Calculated properties

At the DFT-r2SCAN level, Ag2 C3 Cu1 N3 S3 (Cm) shows a volume of 21 Å³/atom.

At the DFT-PBEsol level, Ga2AlPAs2 (I-4m2) (+1.6% biaxial strain in the (001) plane, other dimensions held) shows an energy relative to the unstrained cell of 5.432 meV/atom and a mean in-plane stress, positive in tension of 2.536 GPa.